Formula; Space group; System; Functional; Remark; Formation energy [eV]
Y2Sc2GaN5; R3m; neutral N interstitial, 30-atom cell, from the pure elements; AM05; doubtful: it includes the strain energy of another functional's geometry; 1.65
Al3Ga4P4As3; Imm2; As(Al)^0 defect (site 1 of 3), vs. pure elements, 28 atoms/cell; r2SCAN+rVV10; doubtful: it includes the strain energy of another functional's geometry; 3.04